DFT results

PET-OMat-S (machine-learned potential) gives Zr₂MnIr₂CuAl₂ in #42 an atomic volume of 15.4 Å3/atom.
r2SCAN gives Ag2HgSnS2Te2 in Fmm2 an atomic volume of 29.1 Å3/atom.
optB88-vdW gives ZrSn₂S₄Se₂ in #12 ((001) plane strained biaxially by +1.5%) an atomic volume of 25.1 Å3/atom.
HSE06+D3 predicts that WCl₃Br in #12 (at 0.5 GPa) (remark: doubtful) has an atomic volume of 24.8 Å3/atom.
HSE06 predicts that Ti8Fe6IrPt in I4/mmm has an atomic volume of 13.2 Å3/atom.
PBEsol gives Nb2MnIn in P4/mmm (-1.5% biaxial strain in the (001) plane) an atomic volume of 16.3 Å3/atom.
PBEsol predicts that LiNbO3-type ZnGeO₃ has an atomic volume of 9.6 Å3/atom.
PBEsol predicts that BeCdHgTe3 in Cm has an atomic volume of 29.7 Å3/atom.
PBEsol gives Sc3Co4Cu in R-3m an atomic volume of 13.4 Å3/atom.
GFN1-xTB (tight binding) gives Pd₇In in #139 an atomic volume of 15.9 Å3/atom.
PBEsol gives TiNi₄Cu in #216 (at 10 GPa) an atomic volume of 11.0 Å3/atom.
PET-OMat-S (machine-learned potential) gives Mo₄RhPt in #216 an atomic volume of 15.9 Å3/atom.